DFT results

KLiCdO2 (#12) by DFT-r2SCAN => effective mass m_n* for electrons 3° away from [10−1] 0.38 m₀, electron mass parallel to the b-axis 0.40 m₀, effective mass m_n* for electrons 16° away from [101] 0.52 m₀